H$_2$InIBr$_4$ (P1) by r²SCAN+D4 -> ΔH$_{mix}$ relative to H$_2$InI$_5$ (P1) and H$_2$InBr$_5$ (P1) 11.66 meV per atom
H$_2$InI$_3$Br$_2$ (P1) by DFT-LDA (remark: doubtful: it includes the strain energy of another functional's geometry) -> ΔH$_{mix}$ relative to H$_2$InI$_5$ (P1) and H$_2$InBr$_5$ (P1) 12.79 meV per atom